Task: estimate the PET-OMat-S (machine-learned potential) result for Al2Ca3P4 (#15).
Answer: shear modulus (Hill average) 34.63 GPa, Young's modulus (Hill average) 86.38 GPa, Poisson's ratio (Hill average) 0.247, longitudinal speed of sound in a polycrystal 6.491 km/s, transverse speed of sound in a polycrystal 3.761 km/s and elastic Debye temperature 440.4 K

Task: estimate the r2SCAN result for Al15La3O37Zr5 (#9) (remark: doubtful: the cell isn't fully relaxed).
Answer: volume 11.1 Å³ per atom

Task: estimate the PBEsol+SOC result for Co4PdPt3 (#187).
Answer: calculated band gap 0.00 eV

Task: estimate the r2SCAN result for Mn4Ni5 (I4/mmm) (+3% biaxial strain in the (001) plane, other dimensions held) (remark: not the ground state).
Answer: net moment 2.08 μB per atom

Task: estimate the MS2 result for CoRuSi3V (#25).
Answer: density of states within about 0.2 eV of the Fermi level 0.518 states/eV per atom

Q: What does LAK give for Y3HfN4 (Cmmm) (remark: doubtful: it includes the strain energy of another functional's geometry)?
A: The energy of formation is -1.90 eV per atom.

Task: estimate the HSE06 result for Fe7Ni3 (#12) (uniaxial strain ε = +2% along [001]).
Answer: density of states within about 0.2 eV of the Fermi level 0.317 states/eV per atom, spin polarisation near the Fermi level -36.47 % and largest spin moment on one atom 3.191 μB

Task: estimate the HSE06 result for Sn2Te3 (#1) (-0.5% biaxial strain parallel to (001)).
Answer: volume 33.3 Å³ per atom

Task: estimate the MACE-MPA-0 (machine-learned potential) result for AlSiY2 (#38) (remark: without LO-TO splitting).
Answer: top optical phonon 312 cm⁻¹

Q: What does PBE give for Sc4Fe7P2 (Pbam)?
A: The net moment is 0.00 μB per atom.

Task: estimate the PBEsol result for Cd2O5U (#15) (+3% biaxial strain parallel to (001)).
Answer: lowest optical phonon at the zone centre (negative if imaginary) 59.21 cm⁻¹, mean electronic relative permittivity 5.112 and long-wavelength refractive index (mean over directions) 2.261

Q: What does r2SCAN+rVV10 give for O4Ru (#15) (-1% biaxial strain parallel to (001))?
A: The calculated smallest direct gap is 2.641 eV.

Task: estimate the r2SCAN result for CGa2Hf6 (#123).
Answer: calculated band gap 0.00 eV

Q: What does PBEsol give for In2PSb (#156)?
A: The lowest optical phonon at the zone centre (negative if imaginary) is 19.47 cm⁻¹.

Q: What does WC give for C3MoTaTi (#12) (remark: doubtful: it includes the strain energy of another functional's geometry)?
A: The energy relative to the Imm2 order is 3.331 meV/atom.

Q: What does PBEsol give for LaSr5 (#123)?
A: The elastic constant C33 is 19.50 GPa, the elastic constant C44 is 13.49 GPa, the Poisson's ratio (Hill average) is 0.275, the longitudinal speed of sound in a polycrystal is 2.734 km/s, the transverse speed of sound in a polycrystal is 1.524 km/s and the elastic Debye temperature is 138.9 K.

Task: estimate the r2SCAN+D3(BJ) result for ZrSe2O6 (P-3m1) (+3% biaxial strain in the (0001) plane, other dimensions held) (remark: doubtful).
Answer: energy relative to the unstrained cell 16.91 meV/atom

Task: estimate the r2SCAN result for CNNbW (#156) (at 6 GPa).
Answer: lattice constant a 3.033 Å, lattice constant c 10.66 Å, density 11.84 g/cm³, mean distance to the nearest neighbour 2.163 Å, shortest distance from C to its first shell of neighbours 2.086 Å and longest distance from C to its first shell of neighbours 2.291 Å

Q: What does vdW-DF3-opt2 give for C2N3Ta2W3 (#156)?
A: The density of states within about 0.2 eV of the Fermi level is 0.210 states/eV per atom.

Task: estimate the HISS result for As6Ba3Ir3NiRu2 (#22) (+1.2% biaxial strain parallel to (100)).
Answer: calculated band gap 0.00 eV

Task: estimate the MACE-MPA-0+D3(BJ) (machine-learned potential) result for AgAlSc4Se8 (#111) (remark: without LO-TO splitting).
Answer: top optical phonon 313 cm⁻¹

Task: estimate the rev-vdW-DF2 result for SSe3SnTi (#8) ((100) biaxial strain, ε∥ = +2%, ε⊥ = 0).
Answer: calculated band gap 0.00 eV

Q: What does rev-vdW-DF2 give for S7Ta4Te (#160)?
A: The energy of formation is -1.08 eV per atom.

Task: estimate the r2SCAN result for AgCu3Te4Ti (#23) (-2.4% biaxial strain parallel to (001)).
Answer: energy relative to the unstrained cell 7.022 meV/atom and mean in-plane stress, positive in tension -1.839 GPa

Task: estimate the PET-OMat-S+D3(BJ) (machine-learned potential) result for GaSSeTl (#186) (uniaxial strain ε = +1.2% along [11-20]).
Answer: volume 25.8 Å³ per atom

Task: estimate the GAM result for BiNiO3 (R3c) (+2% uniaxial strain along [0001], other dimensions held).
Answer: energy relative to the unstrained cell 1.546 meV/atom and uniaxial stress, positive in tension 2.425 GPa

Q: What does PBEsol give for Ag2CdSe4Si (#31)?
A: The volume is 24.9 Å³ per atom.

Task: estimate the HSE06 result for IrLiSnTi (#216).
Answer: elastic constant C44 106.0 GPa, Poisson's ratio (Hill average) 0.289, longitudinal speed of sound in a polycrystal 5.231 km/s, transverse speed of sound in a polycrystal 2.850 km/s and elastic Debye temperature 381.7 K

Task: estimate the r2SCAN result for Fe6PtNi (P4/mmm) (P4/mmm order with 67% unlike pairs).
Answer: density of states within about 0.4 eV of the Fermi level 0.700 states/eV per atom, spin polarisation near the Fermi level -62.16 % and largest spin moment on one atom 3.025 μB

Task: estimate the r2SCAN result for Ge3Sc4Si (#8) (ordered, space group Imm2).
Answer: volume 18.8 Å³ per atom

Task: estimate the PBEsol result for AuFeY2 (#123) (-1.5% biaxial strain parallel to (001)).
Answer: strain normal to the (001) plane 1.140 %

Task: estimate the vdW-DF2 result for N2NbTa (#44).
Answer: volume 11.6 Å³ per atom